{"formula": "In-Ga-Zn oxide (amorphous, 1:3:2 metal atomic ratio)", "case": "mean spectrum of 8 random O atoms, sample 4, generated by quenching, no defect introduced, smeared by 1 eV, energy axis anchored to the peak position measured for ZnO", "xc": "r²SCAN with a full core hole", "remark": "such values missed their lab check; a learned potential made the glass", "O K-edge absorption onset at a cross section of 0.25 Mb [eV]": 532.52, "normalized first moment of the O K-edge XAS spectrum over 528–548 eV [eV]": 538.71, "energy position E_max of the only O K-edge XAS maximum [eV]": 534.7}
{"formula": "gas-phase reaction Cu(NEt2) → CuH + EtN=CHMe", "xc": "ωB97M(2)//PBE0-D3(BJ)", "remark": "not checked against measurements", "enthalpy of activation at 298 K (one step) [kJ/mol]": 135.1}
{"formula": "single B_Al defect 1.1 Å beneath the Al-terminated Al₃Ti(110) surface", "case": "B shifts off the site during geometry optimization", "xc": "rev-vdW-DF2", "remark": "this method missed its lab check on pure metals", "E_subst for B replacing Al, with μ(B) = E(BH₃, gas) − (3/2)E(H₂, gas) and μ(Al) = E(solid Al) per atom [eV]": 0.94, "ΔE_seg (this site minus the equivalent site at 4.0 Å depth) [eV]": 0.60}
{"formula": "reduced-density amorphous InGaZnO₄ (ρ = 5.53 g cm⁻³)", "case": "O atom (bonded to 1 In and 2 Ga; 3.51 Å from the defect) at an O vacancy (charge +2; the missing O was bonded to 2 In and 2 Ga; nearest metals In at 2.3 Å, Ga at 2.5 Å, In at 2.6 Å, Ga at 3.0 Å and Ga at 3.3 Å)", "xc": "LAK on r²SCAN geometries", "remark": "such values missed their lab check; a learned potential made the glass", "¹⁷O NMR quadrupolar coupling parameter C_Q [MHz]": 5.15}
{"formula": "regular network Zn-O bond near the interface of a-InGaZn₄O₇ with an a-HfO₂ overlayer", "case": "1.9 Å into the amorphous InGaZn4O7 from interface 2, total charge 0, reaction: Zn-O + H2 → Zn-H + H-O", "xc": "HISS", "remark": "one path at one site in one model; may include a change elsewhere in the stack; not checked against measurements", "initial-state energy relative to the isolated neutral site and gas-phase H₂ [eV]": 0.16, "E_TS relative to neutral site + H₂(g) [eV]": 0.91, "energy change from the isolated neutral site and gaseous H₂ to the final state [eV]": 0.71}
{"formula": "wurtzite-structure AlN with 16.7% of its cation sites occupied by Fe", "case": "fully relaxed, single Al₄₀Fe₈N₄₈ SQS", "xc": "DFT-HSE06", "remark": "not checked against measurements; an electronic state is unsure", "a-axis lattice constant [Å]": 3.129, "lattice constant c [Å]": 5.002}
{"formula": "Gd-doped layered hexagonal AlN (25% of cation sites, layers held flat)", "case": "fully relaxed, single Al₃₆Gd₁₂N₄₈ SQS", "xc": "DFT-r2SCAN", "remark": "the same calculation in HSE06 missed its lab check; 4f levels left out", "calculated energy gap (counting any defect levels) [eV]": 1.9}
{"formula": "an O vacancy in amorphous In-Ga oxide (In:Ga = 3:1)", "case": "180-atom sample no. 2", "xc": "DD-PBE0", "remark": "a learned potential made the glass; not checked against measurements", "CTL (+2/0) depth from the CBM, most stable site at each charge [eV]": -0.25}
{"formula": "bond cleavage in gaseous WOBr₄⁻ yielding WBr₄⁻ and a neutral O atom", "xc": "ωB97M-V//ωB97X-D3(BJ)", "remark": "not checked against measurements; unsure, as CCSD(T) disagrees", "fragmentation energy at 0 K [eV]": 7.19}
{"formula": "reaction HCl* → Cl* + H* on Si-terminated CoSi2(111) precovered with 8.1 Cl per nm²", "case": "periodic surface cell of 1.12 square nanometres", "xc": "harmonic transition-state theory on r²SCAN+rVV10//rev-vdW-DF2", "remark": "the same calculation in rev-vdW-DF2 missed its lab check on clean surfaces' barriers; the barrier may be too high, as the path starts above the reactants' lowest state; the surface itself rearranges", "log10 of the reactive uptake coefficient at 300 °C, excluding site blocking by the layer": -17.0}
{"formula": "H-covered AlN(0001)", "case": "reaction AlCl3(g) + H* → AlCl2* + HCl(g) (exchange with a surface group; the molecule's Cl atom bonds to the surface group's H atom, and the rest of the molecule stays on the surface) at a surface Al atom, H on three top atoms in four, 1.00 nm² cell", "xc": "r²SCAN+rVV10", "remark": "not checked against measurements; a higher saddle may lie on the way; a lower path may exist; the barrier may be largely the molecule's release from another site", "activation barrier relative to the adsorbed state [eV]": 2.93, "ΔE_TS with reactants at infinite separation as reference [eV]": -0.17, "E_b,rev referenced to the adsorbed products [eV]": 0.56}
{"formula": "an extra Ga atom in amorphous Ta36Si14N50", "case": "relaxed from the largest voids, mean over sites", "xc": "PBEsol on r²SCAN geometries", "remark": "not checked against measurements; a learned potential made the glass; the glass settled further at some sites", "solution energy referenced to bulk Ga [eV]": 0.53}